compound & symmetry & system & method & remark & result \\
\hline
NbB2 & P6/mmm & Mn migration by the vacancy mechanism, on Nb's site, paired with a vacancy of Nb & RPBE on r²SCAN geometries & not checked against measurements; an upper bound; activation energies built on it missed their lab check & migration barrier (within the (001) plane) 5.06 eV; upper bound on the migration barrier (in all three dimensions) 7.09 eV; top of the highest hop in which the guest moves (above the lowest guest-vacancy pair) 1.91 eV \\
Sn_4 on Si(111):CH3, one CH3 per outermost Si atom & - & putative global minimum, unreacted with the surface & DFT-PBEsol & the same calculation in r2SCAN+rVV10 missed its lab check; may include a change of the surface itself & energy to detach one atom as an isolated adatom 3.55 eV \\
rutile SnO2 & P42/mnm & Al on Sn's site next to N on O's site, charge +4, C1 symmetry, local vibrational mode: the 6th highest of 6 found about its light atoms, in a phonon gap & DFT-r2SCAN & the defect has a further local mode, which wasn't calculated & share of the mode's kinetic energy (on the defect's Al) 0.05 \\
isolated slab with 6 metal-atom layers built from bulk ferroelectric Pca21 HfO2 in the (010) orientation & - & polar axis c, 2×1 cell, bare, doped with 2 N for O and 1 O vacancy per 53 Å² cell, dopants in the outermost cation layer at the face with the higher vacuum level before doping & r²SCAN on r²SCAN+rVV10 geometries & not checked against measurements & solution energy (taking up NH3 and giving off H2O) 2.678 eV per N; change on doping in the vacuum-level step (face with the higher vacuum level before doping minus face with the lower vacuum level before doping) -0.33 eV \\
the gas-phase dissociative ionization e⁻ + InMe3(NHMe2) → InMe2(NHMe2)⁺ + CH3 + 2 e⁻ & - & - & CCSD(T)//ωB97X-D3(BJ) & not checked against measurements & thermochemical threshold energy at 0 K 7.81 eV \\
bare (0001) surface of β-Si3N4 & - & band of the rock of CH3 bonded to C (mixed with the rock of CH2 bonded to C and N; the 3rd highest in wavenumber of 3 such; one mode per cell) at the reacting site after the step Hf(NEtMe)4 → Hf(NEtMe)3* + NEtMe*, slab model with a cell area of 1.5 nm² & DFT-PBEsol & not checked against measurements; the product may have lower forms; rough, from few k-points & infrared intensity (per cell, summed over both in-plane directions) 1.7 km/mol \\
indium gallium oxide (amorphous, 2 In per 1 Ga) & - & O atom (bonded to 2 In and 1 Ga; 2.82 Å from the defect) at an O vacancy holding one H (charge +1; as H on metal; the missing O was bonded to 2 In and 1 Ga; nearest metals Ga at 1.9 Å, In at 2.1 Å, In at 2.4 Å, Ga at 3.0 Å and In at 3.1 Å) & LAK on r²SCAN geometries & such values missed their lab check; a learned potential made the glass & quadrupole coupling C_Q of ¹⁷O 5.23 MHz \\
bare amorphous Al2O3 & - & etch step *AlF2 + HF(g) → *AlF2-F + H (on 1 O), where F is shared with Al (HF splitting its H-F bond; once the site has reacted with 2 HF), at a site with one Al that starts bonded to F at 1.67, F at 1.75, O at 1.87, O at 1.89 and O at 1.94 Å, 1.11 nm² cell & r²SCAN+rVV10 & not checked against measurements; a barrierless path may exist; a higher saddle may lie on the way; one patch of a glass that a learned potential made; other bonds change too; the molecule first splits at other atoms; the product isn't quite the equation's; the saddle covers only a later part of the step; the saddle covers only part of the step & reverse barrier 0.21 eV \\